[r2SCAN] Ag2CaF8Ir (P2/m): magnetic polarization J = 0.070 T, spin polarization at EF = -99 %
[r2SCAN] La2Fe5Co12 (R-3m): magnetic polarization J = 1.49 T, spin polarization at EF = -63 %
[r²SCAN+U] RbMgUBr6 (P-31c): magnetic polarization J = 0.10 T
[r²SCAN+U] CrO8P2Sr (C2/m): magnetic polarization J = 0.16 T
[r2SCAN] La5Pd2Sn (I4/mcm): magnetic polarization J = 0.037 T, spin polarization at EF = 18 %
[r²SCAN+rVV10] Na2Pa2Te5 (Cmce): magnetic polarization J = 0.084 T
[r2SCAN] LaCeSe2F2 (P4mm): magnetic polarization J = 0.095 T
[r2SCAN] Ga2NbTi3 (P4/mmm): magnetic polarization J = 0.090 T, spin polarization at EF = 3 %
[r2SCAN] Sr3Zn (Pnma): magnetic polarization J = 0.012 T, spin polarization at EF = -15 %
[r²SCAN+U] I6In2KNp (R3): magnetic polarization J = 0.097 T
[r²SCAN+U+rVV10] MnF3·3H2O (P21/c): magnetic polarization J = 0.39 T
[r²SCAN+rVV10] Gd(SH)2Br (P21/m): magnetic polarization J = 0.70 T